Calculated properties

When C10H12P2O8S2 [P-1, triclinic] is calculated with rVV10, the volume is 11.3 Å³/atom. We ran DFT-PBEsol on CaGe4O9 [C2] and found that its mean electron effective mass is 0.35 m_e.